compound & space group & case & functional & remark & result \\
\hline
S1 Se1 Sn4 Te2 & Pm & (001)-plane biaxial strain: -0.8% & DFT (r2SCAN) & doubtful & longest center-to-vertex distance in the Te coordination polyhedron 3.572 Å \\
Fe3 Ni3 O8 & Imm2 & -0.8% uniaxial strain parallel to [001] & DFT (LDA) & doubtful & average DOS within approximately ±0.4 eV of the Fermi level 0.675 states/eV per atom; spin polarization around the Fermi energy -67.59 %; maximum local spin moment 3.254 μ_B \\
Ge1 Si1 W1 & Cm & - & PET-OMat-S (machine-learned potential) & - & lowest optical phonon frequency at Γ (imaginary shown as negative) 111.0 1/cm \\
Ge5 Se2 Sn1 Te4 & Cm & +1% uniaxial strain parallel to [001] & DFT (PBE) & - & harmonic mean of the directional hole effective masses 0.225 mₑ; strain-induced change in total energy 0.537 meV/atom; uniaxial stress (tension positive) 0.683 GPa \\
Ni1 Si1 V1 & F-43m & - & DFT (PBE) & - & average DOS within approximately ±0.2 eV of the Fermi level 1.318 states/eV per atom; ⟨vF⟩ 1.449 10⁵ m/s; spin polarization around the Fermi energy 78.19 %; maximum local spin moment 0.717 μ_B \\
In1 O4 Sc1 Zn1 & R3m & - & DFT (PBE) & - & harmonic mean of the directional hole effective masses 2.010 mₑ \\
Cr1 La2 O6 V1 & P21/c & - & DFT (r2SCAN) & - & maximum local spin moment 2.770 μ_B \\
O6 Sn1 Sr2 Ti1 & I4/m & (100)-plane biaxial strain: -0.5% & PET-MAD-S 1.6 (machine-learned potential) & - & strain-induced change in total energy 0.684 meV/atom; mean in-plane stress σ∥ (positive = tensile) -1.755 GPa \\
Sr2SnPbO6 & Pmm2 & on the lattice of Sr2SnTiO6 & DFT (PBEsol) & - & mean nearest-neighbour (NN) spacing 2.106 Å; avg. NN distance at the Pb site (6 neighbors) 2.022 Å \\
Bi2 S3 Sb2 Te3 & Cm & - & PET-MAD-S 1.6+D3(BJ) (machine-learned potential) & - & atomic volume 29.5 Å3/atom \\
L10 FePt & P4/mmm & - & PET-OMat-S (machine-learned potential) & without LO-TO splitting & highest-frequency Γ mode without LO–TO splitting 242 1/cm \\
S3 Se5 Sn4 & Cm & - & HSE06@PBE & - & calculated smallest valence-to-conduction band gap at the same k-point 1.496 eV \\
Mg3Sn & Pm-3m & - & DFT (r2SCAN) & doubtful & ⟨vF⟩ 9.831 10⁵ m/s \\
CsCl-type caesium auride & - & - & DFT (PBE) & without LO-TO splitting & highest-frequency Γ mode without LO–TO splitting 47 1/cm \\
1T-tin(IV) selenide & - & - & rev-vdW-DF2 & - & lowest optical phonon frequency at Γ (imaginary shown as negative) 117.7 1/cm \\
Cd2 S3 Se1 Zn2 & P3m1 & - & DFT (PBE) & - & formation energy from the elements -0.67 eV per atom \\
Al1 In1 P1 Sb1 & Pmm2 & - & SevenNet-l3i5+D3(BJ) (machine-learned potential) & - & atomic volume 27.1 Å3/atom \\
PbSi3C4 & P3m1 & - & PET-OMAD-S (machine-learned potential) & - & lowest optical phonon frequency at Γ (imaginary shown as negative) 84.01 1/cm \\
Sr3InNbO7 & I4mm & - & DFT (PBEsol) & - & formation energy from the elements -2.66 eV per atom \\
NiClI & - & sheet, -1% biaxial strain in its plane & HSE03 & - & maximum local spin moment 1.489 μ_B \\
Ag2 In1 O4 Sc1 & P-3m1 & (0001)-plane biaxial strain: +2% & DFT (PBE) & - & calculated energy gap 0.88 eV \\
As1 S6 Sb1 V2 & Cm & lattice parameters set to V2PAsS6 values & DFT (LDA) & - & average DOS within approximately ±0.2 eV of the Fermi level 0.630 states/eV per atom; spin polarization around the Fermi energy 73.95 %; maximum local spin moment 1.563 μ_B \\
Hf2 O6 Sn1 Sr1 & P4/mmm & - & DFT (PBEsol) & - & bulk modulus K 179 GPa \\
In3P2As & Imm2 & - & GFN1-xTB (tight binding) & - & Debye characteristic temperature from elastic data 231.5 K \\